Calculated properties

Calculations on bismuth on the niobium site in a sheet of NbWSe4 (Bi doping level: 25%) with GFN1-xTB (tight binding) yield a DOS within ~0.4 eV of E_F of 0.454 states/eV per atom.
Calculations on orthorhombic Sr3P4 [Fdd2, no. 43] with HSE06@PBE yield a calculated E_g^dir of 1.703 eV.
Calculations on a sheet of rhombohedral CrCl3 [R-3] (2 layers) with LDA yield a valence band maximum below the vacuum level of 6.64 eV.
Calculations on L12 Fe3Ni with PW91 yield a magnetic moment per atom of 2.01 μB per atom.
With PBEsol, we obtain for a M'-YTaO4(010) slab (5.5 Å thick) a conduction band minimum below the vacuum level of 3.08 eV.
Calculations on boron on the silicon site (site 2 of 5) in monoclinic Si5C2Ge3 [Cm, no. 8] (1 out of 15) with PBE yield a lattice constant a of 6.449 Å, a lattice parameter b of 3.533 Å, a c-axis length of 15.17 Å, an average of the 4 shortest interatomic distances from the doping site of 2.064 Å and a ΔV/V (per-atom volumes) of -0.038 %.
Calculations on a film with its surfaces parallel to the (110) planes of ZnO (approximately 9 Å thick, with Fe on the outermost Zn sites) with LDA yield a calculated E_gap of 0.00 eV.
With HSE03, we obtain for orthorhombic Cd2Hg2Zn4P4BrCl3 [Fmm2, no. 42] (remark: doubtful: it includes the strain energy of another functional's geometry) a ΔE_mix vs. Pmm2 CdHgZn2P2Br2 and Pmm2 CdHgZn2P2Cl2 of 0.158 meV per atom.
With PET-OMAD-S (machine-learned potential), we obtain for HfZr3CN3 [P3m1] a C44 of 128.8 GPa and a VRH Poisson's ratio of 0.233.
Calculations on monoclinic GeSiN2O [Cm, no. 8] (ε_biaxial = -1.5%, strain plane (001) in the ordered-cell basis) with PBE0+D3(BJ)-ATM yield a calculated width of the largest electronic gap close to E_F of 6.042 eV and a calculated E_LUMO − E_HOMO of 6.042 eV.
With PBE, we obtain for an orthorhombic Li2PdO2(010) slab [Immm, no. 71] (5.7 Å thick) an E_surf of 0.62 J m-2.
Calculations on PdS [P42/mmc] with r²SCAN yield a Hill shear modulus of 21.46 GPa, a Young's modulus (Voigt–Reuss–Hill average) of 60.50 GPa, a C11 of 159.2 GPa, a C12 of 48.01 GPa, a C13 of 102.6 GPa and a C33 of 246.8 GPa.
Calculations on trigonal Hf3SeS5 [P31m, no. 157] with revPBE yield a m_h* (harmonic average over directions) of 0.617 mₑ.
With PBE, we obtain for a (110) film of InAs (about 13 Å thick, with Sb for the outermost As) a conduction band minimum below the vacuum level of 4.09 eV.
Calculations on the (010) surface of Pd3P [Pnma] (11.1 Å film) with PBEsol yield a mean NN distance of 2.306 Å, a z_max − z_min of the slab's atomic positions of 9.885 Å and a separation of the closest pair of atoms of 2.280 Å.
With LDA, we obtain for a rock-salt MnO(001) slab (8.9 Å thick) (remark: not the ground state) a DOS within ~0.2 eV of E_F of 0.276 states/eV per atom, a spin polarization ratio near the Fermi energy of 25.32 % and a maximum atom-resolved spin moment of 4.766 Bohr magnetons.
With LAK, we obtain for rhombohedral GeSb2SeTe3 [R3m, no. 160] (remark: doubtful: the gap is so narrow that the bands may be inverted) an electron effective mass m* of 0.26 mₑ.
With PBE0@PBE, we obtain for L-SbOF [Pnma, no. 62] a calculated width of the largest electronic gap close to E_F of 4.861 eV and a calculated E_LUMO − E_HOMO of 4.861 eV.
Calculations on monoclinic WMoS2Se2 [Pm, no. 6] with r2SCAN+D3(BJ) yield a S–neighbour distance averaged over the 3 closest atoms of 2.403 Å.
With PBEsol, we obtain for a 2D sheet of Ge2AsP a valence band maximum below the vacuum level of 5.42 eV.
Calculations on a neutral Mo vacancy in WMoS4 [P-6m2] (24-atom cell, from the pure elements) with MACE-MPA-0+D3(BJ) (machine-learned potential) yield an E_f of 5.57 eV.
Calculations on a 2D sheet of Hf4P2SeS3Cl2 with HSE06 (remark: doubtful: it includes the strain energy of another functional's geometry) yield a mixing energy relative to isostructural Hf2PS2Cl and Hf2PSe2Cl sheets of 2.562 meV per atom.
Calculations on a substitutional phosphorus impurity in trigonal Se [P3_121, no. 152] (-0.8% (0001) epitaxial strain, dopant fraction 1/27) with r²SCAN (remark: doubtful: it includes the strain energy of another functional's geometry) yield a substitution energy E_sub of 0.61 eV.
With LDA, we obtain for an orthorhombic NiCuAl(110) slab [Imm2, no. 44] (10.5 Å thick) (remark: doubtful: it includes the strain energy of another functional's geometry) an E_surf of 1.77 J m-2.
Calculations on a monoclinic Te11Se(001) slab [C2, no. 5] (5.9 Å thick) with PBEsol yield a valence band maximum below the vacuum level of 5.34 eV.
With PBE+D3(BJ), we obtain for a 2D sheet of monoclinic NbMoS4 [Cm, no. 8] (layer number N = 1) a workfunction of 5.96 eV.
With PBEsol, we obtain for Cl substituting for B in MoAlB MAB phase [Cmcm] (1 in 10) a DOS within ~0.4 eV of E_F of 0.272 states/eV per atom.
Calculations on trigonal Sc2InY3Al6N12 [P31m, no. 157] with PET-OMAD-S+D3(BJ) (machine-learned potential) yield a highest zone-center phonon frequency of the computed cell of 794.2 cm^-1 and a ΔE_mix vs. P3m1 InYAl2N4 and P3m1 ScYAl2N4 of 4.864 meV per atom.
With rSCAN, we obtain for a 2D sheet of ZnIn2S4 (remark: doubtful) a valence band maximum below the vacuum level of 6.63 eV.
With r²SCAN, we obtain for TiCoNiSi6 [P3m1] a DOS within ~0.4 eV of E_F of 0.240 states/eV per atom.
With AM05, we obtain for a trigonal Al2AsBi(11-20) slab [P3m1, no. 156] (12.8 Å thick) a conduction band minimum below the vacuum level of 3.55 eV.
With PBE, we obtain for a neutral aluminum vacancy defect in orthorhombic In2GaAlAs4 [Pmm2, no. 25] (32-atom host supercell, chemical potentials taken from the elemental phases) an E_f of 3.65 eV.